First-principles data

| Crystal | Symmetry | Functional | Remark | Alloy formation enthalpy from the R3̄m parent compounds SrGeF and SrSiF [meV/atom] |
|---|---|---|---|---|
| monoclinic ordered SrSi₀.₂₅Ge₀.₇₅F | Pm | HSEsol | doubtful: it includes the strain energy of another functional's geometry | 1.570 |